Calculated properties

NiSc (Pm-3m), -3% biaxial strain in the (001) plane
functional: MACE-MPA-0 (machine-learned potential)
wavenumber of the lowest-lying optical phonon at the Brillouin zone centre (negative if imaginary): 180.7 cm⁻¹

Au2AgN (P4/mmm), under biaxial strain of +0.5% in the (001) plane
functional: GGA-PBE
wavenumber of the lowest-lying optical phonon at the Brillouin zone centre (negative if imaginary): -29.51 cm⁻¹

Zn4Se3Te (P3m1)
functional: DFT-LDA
wavenumber of the lowest-lying optical phonon at the Brillouin zone centre (negative if imaginary): 36.00 cm⁻¹

SiS2 (P2_1/c), under biaxial strain of +1% in the (100) plane
functional: PET-OMAD-S+D3(BJ) (machine-learned potential)
wavenumber of the lowest-lying optical phonon at the Brillouin zone centre (negative if imaginary): 82.81 cm⁻¹

Ru11Ta (R32)
functional: PET-MAD-S 1.6 (machine-learned potential)
wavenumber of the lowest-lying optical phonon at the Brillouin zone centre (negative if imaginary): 99.63 cm⁻¹

Ta3VO10 (Cm)
functional: PET-MAD-S 1.6 (machine-learned potential)
wavenumber of the lowest-lying optical phonon at the Brillouin zone centre (negative if imaginary): -109.0 cm⁻¹

TiC (P3m1)
functional: PET-OMat-S (machine-learned potential)
wavenumber of the lowest-lying optical phonon at the Brillouin zone centre (negative if imaginary): -210.2 cm⁻¹

Al4P2AsSb (R3m)
functional: PET-OMat-S (machine-learned potential)
wavenumber of the lowest-lying optical phonon at the Brillouin zone centre (negative if imaginary): 48.72 cm⁻¹